First-principles data

Within rev-vdW-DF2//r²SCAN+rVV10, the reaction Al(NMe2)* + 2 F* → AlF2(NMe2)(g) at the added Al atom (originally bonded to 5 F) on α-AlF3(01-12) with one extra AlF3 formula unit (in-plane supercell area: 1.92 nm2) (remark: not checked against measurements) is found to have a desorption energy (E_des) of the etch product of 3.37 eV.